Computed values

r²SCAN predicts that MnRh5Zn2 in I4/mmm has a volume of 13.6 Å³ per atom.

r²SCAN gives MgCo₂B₂ in No. 70 a volume of 10.8 Å³ per atom.

r²SCAN predicts that ScHfRuGa in No. 99 has a volume of 17.5 Å³ per atom.

r²SCAN predicts that Ti₄CrRu₃ in No. 123 has a volume of 14.4 Å³ per atom.

r²SCAN predicts that PdAlIrO₆ in No. 163 has a volume of 10.0 Å³ per atom.

r²SCAN+rVV10 predicts that gold(III) selenide in No. 15 has a volume of 24.6 Å³ per atom.

r²SCAN predicts that SrYPt₄ in No. 216 has a volume of 19.2 Å³ per atom.

r²SCAN gives Ti6InGe in Amm2 a volume of 17.1 Å³ per atom.

r²SCAN+rVV10 gives BiScIn₂S₆ in No. 11 a volume of 24.7 Å³ per atom.

r²SCAN+rVV10 gives Sr3CaY3Se8 in R-3m a volume of 28.1 Å³ per atom.

r²SCAN gives Ac₂VN₃ in No. 15 a volume of 16.7 Å³ per atom.

r²SCAN gives IrPtZnAl in No. 99 a volume of 13.8 Å³ per atom.